## NaCdI₃ (space group R3̄), (0001) plane strained biaxially by +2%, remaining dimensions unchanged
vdW-DF2 results
mean electron mass: 0.25 electron masses

## Y₂Si₂Se₇ (space group C2/m)
mBJ results
mean electron mass: 0.36 electron masses

## RbCl₂ (space group I4/mmm), (110) plane strained biaxially by +3%, remaining dimensions unchanged
r2SCAN meta-GGA results
mean electron mass: 1.59 electron masses

## Ba₂MgN₆C₆O₆ (space group R3̄)
DFT (PBEsol) results
mean electron mass: 1.56 electron masses

## TiSnPtS₆ (space group P3̄1c)
SCAN+rVV10 results
mean electron mass: 1.07 electron masses

## CuNCO (space group Cm), under uniaxial strain of +1.2% in the [010] direction
DFT-LDA results
mean electron mass: 1.53 electron masses

## Au₂HgSiSe₄ (space group Pmn2₁)
DFT (PBEsol) results
mean electron mass: 0.22 electron masses

## C₃₀H₁₈ (space group P2₁/c), at a pressure of 4 GPa
MS1 results
mean electron mass: 1.56 electron masses

## C₆H₁₄N₈NiO₂ (space group P2₁/c), at a pressure of 4 GPa
r²SCAN+rVV10 results
remark: doubtful
mean electron mass: 1.60 electron masses

## lead carbonate (space group Pmmn)
revTPSS results
mean electron mass: 1.44 electron masses

## Zn₅SeTe₄ (space group I4̄m2)
r2SCAN meta-GGA results
mean electron mass: 0.12 electron masses

## cesium dichlorobromide (space group P6₃/mmc), under biaxial strain of +3% in the (0001) plane
vdW-DF results
mean electron mass: 2.76 electron masses

## MgGaBSe₂STe (space group P1)
HSE06 hybrid DFT results
remark: doubtful
mean electron mass: 0.24 electron masses

## Pb₃CdSe₄ (space group I4/mmm)
LAK results
mean electron mass: 0.29 electron masses

## M-fergusonite lutetium niobate, under uniaxial strain of -2% in the [010] direction
r²SCAN+SOC results
remark: doubtful
mean electron mass: 1.83 electron masses

## RbK₄LiAs₂ (space group R3̄m)
DFT (PBEsol) results
mean electron mass: 0.13 electron masses

## V₂MoO₈ (space group Cmm2)
DFT (PBEsol) results
mean electron mass: 0.88 electron masses

## Sr₁₀N₄SeS₃ (space group P1), (010) plane strained biaxially by -3%, remaining dimensions unchanged
DFT (PBEsol) results
mean electron mass: 0.29 electron masses

## Y3AlO6 (space group R3), at 12 GPa
r2SCAN meta-GGA results
mean electron mass: 0.75 electron masses

## 3R-gallium selenide, under uniaxial strain of +1% in the [112̄0] direction
optB88-vdW results
mean electron mass: 0.12 electron masses
experiment: unstrained GaSe (phase not stated): electron mass 0.5 m_e (in the basal plane, indirect-gap conduction band minimum)

## tricalcium aluminate (space group I4/mmm)
LAK results
mean electron mass: 0.61 electron masses

## BaCaZnSe₃ (space group Cm)
r2SCAN meta-GGA results
remark: doubtful
mean electron mass: 0.27 electron masses

## ilmenite-type magnesium metagermanate
r²SCAN+rVV10 results
mean electron mass: 0.35 electron masses

## ScSeF (space group P6₃mc)
HSE12 results
mean electron mass: 1.29 electron masses

## O1-NiO2 (space group P-3m1), +3% uniaxial strain along [0001], other dimensions held
mTASK results
mean electron mass: 1.16 electron masses

## tungsten hexachloride (space group R3̄), +4.5% shear, axes [11̄00] and [112̄0]
DFT-LDA results
remark: doubtful
mean electron mass: 1.48 electron masses

## Ge2S3H2 (space group R-3), +1.5% biaxial strain in the (0001) plane, other dimensions held
r²SCAN+D3(BJ) results
mean electron mass: 0.80 electron masses

## C16H6F4N2O2 (space group P21/c), at 2 GPa
optPBE-vdW results
mean electron mass: 4.00 electron masses

## RaMgAsH (space group P3m1)
HSE06 hybrid DFT results
mean electron mass: 0.30 electron masses

## BaCa₂GaO₄F (space group I4/mcm), lattice fixed to that of BaSr₂GaO₄F
r2SCAN meta-GGA results
mean electron mass: 0.41 electron masses

## PbGeSi₄N₈ (space group I4̄), +4.5% shear, axes [100] and [001]
mBJ results
mean electron mass: 0.46 electron masses

## Na4HgP2 (space group R-3m), +0.75% uniaxial strain along [0001]
DFT (PBEsol) results
mean electron mass: 0.22 electron masses